| Compound | Symmetry | Case | Theory | Remark | top zone-centre optical mode [cm⁻¹] |
|---|---|---|---|---|---|
| Ca-Cu compound CaCu2 | Imma | - | HSE06 | without LO-TO splitting | 206 |
| Cd2Mg4TeSe5 | P1 | uniaxial strain ε = -1% along [001] | PBEsol | without LO-TO splitting | 292 |
| B4AlSb3As2 | Imm2 | uniaxial strain ε = +0.75% along [001] | PET-MAD-S 1.6 (machine-learned potential) | without LO-TO splitting | 631 |
| Sc-Zn-Al compound Sc2ZnAl | P4/mmm | +3% (110) biaxial strain | r2SCAN | without LO-TO splitting | 269 |
| Ca3S2Se | P-3m1 | -1.2% (10-10) biaxial strain | PBEsol | without LO-TO splitting | 310 |
| Ti-Sn compound Ti2Sn | I4/mmm | +3.6% [001]/[100] shear strain | r2SCAN | without LO-TO splitting | 273 |
| SrAgAs (strontium silver arsenide) | P6_3/mmc | - | r2SCAN | without LO-TO splitting | 175 |
| ScNbGe (scandium niobium germanide) | P4/nmm | - | MACE-MPA-0 (machine-learned potential) | without LO-TO splitting | 230 |
| AlGaSnI6 (aluminum gallium tin iodide) | R3 | uniaxial strain ε = -0.5% along [1-100] | PET-OMat-S+D3(BJ) (machine-learned potential) | without LO-TO splitting | 365 |
| LaTi2AlC (lanthanum titanium aluminum carbide) | P4/mmm | - | PET-OMat-S (machine-learned potential) | without LO-TO splitting | 530 |
| ScCs2O6Cl | Fm-3m | - | PBEsol | without LO-TO splitting | 411 |
| wurtzite MgTe | P63mc | -0.75% biaxial strain in the (0001) plane | WC | without LO-TO splitting | 266 |